* α-cristobalite SiO2(101) with 2.4 OSiMe3 and 2.4 OH per nm², C atom (in a molecule with no bond to the surface; bonded to H, 2 C and Hf; one of 5 alike) of intact adsorbed HfCp(NMe2)3, coverage 0.61 per nm²: HSE06 ΔSCF on r²SCAN+rVV10 geometries (remark: not checked against measurements; one of several forms of this termination) ΔEB(C 1s) vs. C bonded to H, 2 C and Hf in HfCp(NMe2)3(g) -0.73 eV
* reaction Zr(CH3O)(MeCp)2(CH2)* → Zr(CH3O)(MeCp)2* + CH2* on Al-terminated D023-ZrAl3(110): harmonic transition-state theory on RPBE//rev-vdW-DF2 (remark: no saddle, and the path may rise further) log10(k1/s⁻¹), forward step, T = 200 °C 3.2, log10(k1/s⁻¹), forward step, T = 300 °C 4.9, log10(k1/s⁻¹), forward step, T = 400 °C 6.2, log10(k_rev/s⁻¹) at 300 °C, per site at unit coverages 0.4
* the aqueous cleavage of the Si-F bond of Si(OH)F2-F by water (helped by HF), 3 further explicit waters, etchant at 1 mol/L, associative path: ωB97M-V/SMD//B3LYP-D4 (remark: this method missed its lab check) Gibbs energy change ΔG for forming the prereaction complex from the separated reactants at 25 °C 21.6 kJ mol⁻¹, G(TS1) − G(separated reactants) for Si–O formation at 25 °C 30.9 kJ mol⁻¹
* bare β-Si3N4(0001), surface N atom (bonded to 2 Si, and to Ta of the adsorbate; level with the adsorbate-free surface's top heavy atom) beside intact adsorbed Ta(NMe2)5, coverage 0.67 per nm²: r²SCAN on r²SCAN+rVV10 geometries (remark: the surface is metastable, as it has a lower form; at best metastable, as a reacted form is lower) ground-state QTAIM charge of N -2.09 e, Bader charge on N in the core-hole state, including the charge of the hole -1.62 e
* the reaction Al(CH3CH(CH2)CH3)2(Cp)* → Al(CH3CH(CH2)CH3)2* + (Cp)* on Al/Rh-terminated RhAl(110): optB88-vdW//rev-vdW-DF2 (remark: the same calculation in rev-vdW-DF2 missed its lab check; an adsorbate's ring lies on the surface, and has nearly left its metal; no saddle was found on the path) activation energy along the proposed path, from the adsorbed reactant 0.00 eV
* a free-standing (100) film of 6 cation layers cut from body-centred tetragonal (P42/mnm) ZnO, indexed on a 5.5 × 5.5 × 3.3 Å cell, 2×1 cell, with 2 H2O taken up on each face per 36 Å² cell: r²SCAN+rVV10 (remark: not checked against measurements) mean Bader charge of the cations in cation layer 1, counted inward from the surface and averaged over the two faces 1.28 e, mean Bader charge of the cations in cation layer 2, counted inward from the surface and averaged over the two faces 1.27 e, mean Bader charge of the cations in cation layer 3, counted inward from the surface and averaged over the two faces 1.27 e
* hydroxylated m-HfO2(-111) with terminal and bridging OH coverages of 2.3 and 2.3 nm⁻², surface Hf atom (bonded to 6 O, and to S of the adsorbate; 1.6 Å below the adsorbate-free surface's top heavy atom) beside reacted COS (turned into CHO2S (with OH from the slab, on Hf)), adsorption density 0.76 nm⁻²: HSE06 ΔSCF on r²SCAN+rVV10 geometries (remark: its lab check passed, but had no case like this; other products may be lower; less sure for a transition metal in a compound) Hf 4f7/2 CLS relative to the substrate component 0.19 eV
* m-HfO2(001) on a-SiO2, Si atom (bonded to 3 O at 1.64 to 1.69 Å and 1 N at 1.67 Å; bonded to the added N; 0.6 Å into the amorphous SiO2 from the interface) at an O vacancy with added N (charge -1; 0.3 Å into the monoclinic HfO2 from the interface) in a stack: HSE06 ΔSCF (remark: atoms' shifts narrowly missed their lab check; one small model of the interface; the frozen core made Si's shifts 12% too large in test molecules) Si 2p core-electron binding energy shift (ΔCEBE), zeroed at the interior average of the amorphous SiO2 film without the defect -1.70 eV
* Rh(hfac)(CO)2* → Rh(hfac)(CO)* + CO* on Rh(111) with 10.2 Si atoms nm⁻² preadsorbed, 1.57 nm² cell, hfac: hexafluoroacetylacetonate: rev-vdW-DF2 (remark: this method missed its lab check on clean surfaces' barriers; the barrier may be too high, as the path starts above the reactants' lowest state; it binds differently on the clean surface) transition-state destabilisation relative to the clean surface, both energies referenced to the gas (positive = less stable) 1.19 eV
* gaseous CF3CF=CHF, name: (Z)-1,2,3,3,3-pentafluoropropene: binary-encounter-Bethe (BEB) theory on G0W0 levels//ωB97X-D3(BJ) (remark: this method missed its lab check) peak electron-impact total ionization cross section (TICS) 10.7 Å²
* monoclinic ZrO2, F_O-Ti_Zr pair, charge 0, spin 1/2, on the O site with 3 Zr at a mean 2.09 Å, about C1 symmetry, nucleus: O with 2 Zr at 2.05 to 2.06 Å and 1 Ti at 2.08 Å, 2.08 Å from the atom with the most spin: DD-PBE0 on HSE06 geometries Fermi contact hyperfine coupling a_iso of ¹⁷O 2.10 MHz, ¹⁷O dipolar hyperfine coupling T (A∥ = a_iso + 2T) -0.81 MHz, ¹⁷O quadrupolar coupling constant CQ 0.85 MHz, spin density integrated over the atom's Voronoi cell -0.001 electrons
* amorphous In-Ga-Zn-O (In:Ga:Zn = 2:1:3), O atom (bonded to 2 In and 2 Zn; to 1 In and 3 Zn without the defect; 3.74 Å from the defect) at an O vacancy (charge +2; the missing O was bonded to 1 Ga and 3 Zn; nearest metals Zn at 2.3 Å, Zn at 2.4 Å, Zn at 2.6 Å, Ga at 3.0 Å and Zn at 3.4 Å): LAK on r²SCAN geometries (remark: such values missed their lab check; a learned potential made the glass) nuclear quadrupole coupling constant C_Q of ¹⁷O 2.12 MHz
* AlAs (space group F-43m), under a constant hydrostatic pressure of 4 GPa, in tension along [100], other stresses relaxed, stress and strain counted from the hydrostatic state: r2SCAN meta-GGA σ_true (tension, ε = 15%) 15.6 GPa, σ_true (tension, ε = 17.5%) 18.5 GPa, σ_true (tension, ε = 20%) 21.3 GPa, σ_true (tension, ε = 22.5%) 23.9 GPa, σ_true (tension, ε = 25%) 26.2 GPa
* 4H-SiC, Si-site Ga complexed with Si-site vanadium, 4H polytype, charge -1, spin 1/2, on the hexagonal site of Si and the quasi-cubic site of Si, about Cs symmetry, nucleus: Si with 4 C at 1.86 to 1.89 Å, 3.1 Å from the atom with the most spin, mean of 4 alike: r²SCAN on HSE06 geometries (remark: the isotropic part lacks core polarization) ²⁹Si a_iso -32.8 MHz, axial spin-dipolar term b of the ²⁹Si A-tensor (A∥ = a_iso + 2b) -1.63 MHz
* adsorbate-free GaN(10-10), neutral As atom on N's site, lateral cell area of 1.32 nm²: r²SCAN+rVV10 average As–host bond length in the topmost atomic layer 2.39 Å, mean As–host bond length d_avg at a site in the second atomic layer 2.31 Å, average As–host bond length for As in the third atomic layer 2.29 Å, mean host–As bond length, layer 4 2.26 Å, mean distance from arsenic in the sixth atomic layer to its bonded host neighbours 2.25 Å
* Si3H8* → SiH3SiH2* + SiH3* on O-precovered, Si-terminated Mo3Si(110) (17.0 O/nm²), lateral cell area: 1.35 nm²: RPBE//rev-vdW-DF2 (remark: the surface itself rearranges; the layer rearranges into a lower form than its reference; an adsorbed state may be short-lived; it may split as it lands; the layer has a lower arrangement that the search missed; the program warned about an electronic state; counts from the reactant's rearranged layer; the top may be too high, as its layer is in a higher form than the reactant's; the search may have missed a lower arrangement of the layer; may include a further rebuilding of the surface; no saddle, and the path may rise further; the reactant is unbound in this method, so this means little) activation energy along the proposed path, from the adsorbed reactant 3.31 eV
* amorphous Ga-Zn oxide (Ga:Zn = 2:1), Ga atom (bonded to 4 O at 1.81 to 1.87 Å) (the 2nd highest in coupling of 3 such), defect-free, quenched sample 5: HSE06 on r²SCAN geometries (remark: such values missed their lab check; a learned potential made the glass) quadrupole interaction constant C_Q of the ⁷¹Ga nucleus 15.2 MHz
* A-La2O3, Si_La-V_O pair, charge +3, at a 4-fold site of O, 6-fold site of O and a 4-fold site of O, C1 symmetry, local vibrational mode: the 3rd highest of 4, mainly a stretch of O-Si: r2SCAN meta-GGA (remark: its lab check passed, but had no case like this) ²⁸Si→³⁰Si isotope shift of the harmonic frequency for the defect's Si atom -2.8 1/cm, ¹⁶O → ¹⁸O isotope shift of the harmonic frequency for an O atom 1.68 Å from the defect Si atom -30.6 1/cm
* Ru (space group Fm-3m), under a constant hydrostatic pressure of 4 GPa, in tension along [100], other stresses relaxed, stress and strain counted from the hydrostatic state: r2SCAN meta-GGA (remark: not checked against measurements; in r2SCAN an instability sets in before the peak) ideal strength in tension (first peak of the true stress vs. strain curve) 51.8 GPa, critical engineering strain εc at peak tensile stress 22.5 %
* substrate-free GeO2 film (tetragonal rutile, P42/mnm) with (110) orientation and 4 layers of cations, 2×1 supercell, 2 NH3 adsorbed on each surface per 36 Å² cell: one-shot HSE06 on r²SCAN+rVV10 orbitals and geometries (remark: not checked against measurements) surface energy σ (mean of both faces, relative to the crystal and free NH3 at 0 K) -0.08 J m-2, energy relative to bulk rutile (P42/mnm) and isolated NH3 at 0 K -21.2 meV per cation, ΔE per adsorbed NH3 with respect to the clean film (negative when adsorption is favored) -1.232 eV
* near-interfacial In vacancy in the Al2O3/In0.5Ga0.5As(001) heterostructure (As-terminated substrate), 8.4 Å toward the In0.5Ga0.5As interior from interface 2, at the lower, As-terminated (001) face of In0.5Ga0.5As against Al2O3, 4 As neighbour shell: HISS (remark: one site in one model; the defect moves or rebonds away from this site; a broken-symmetry spin state; the same calculation in HSE06 missed its lab check) defect effective U parameter centered on charge state -1 0.36 eV
* extra hydrogen atom in an interstitial position near the (001) Si/SiO2 boundary (atomistic model 2), 1.4 Å from interface 1 into the Si, q = +1: bonded to 2 Si, q = -1: bonded to 1 Si: r2SCAN meta-GGA (remark: one site in one model; includes a wider rearrangement of the stack; the same calculation in HSE06 missed its lab check) trap energy ET − EV for the +1/0 transition, referenced to the Si valence band 0.29 eV, trap energy ET − EV for the 0/-1 transition, referenced to the Si valence band 0.68 eV
* conversion of one adsorbed N2H4 to 2 adsorbed NH2 species on the molybdenum (110) surface precovered by CO at an areal density of 12.5 per nm², lateral cell area: 1.12 nm²: RPBE//rev-vdW-DF2 ETS − E(separately adsorbed products) 2.27 eV, transition-state destabilisation relative to the clean surface, both energies referenced to the gas (positive = less stable) 2.15 eV
* organosilicate glass (SiCOH) with CH2 as a quarter of its bridges (modelled as Si32C16O48H32), reaction Si-O + CH3OH → Si-OCH3 + H-O of one molecule with one Si-O bond, at one 1.62 Å bond picked as typical, with the attacked Si bonded to 3 O and 1 C, and the leaving O to 2 Si at an angle of 133° to the bond: r²SCAN+rVV10 (remark: not checked against measurements; the glass is a bond-switching model) energy of the molecular precursor state relative to the gas-phase molecule plus the empty glass -0.70 eV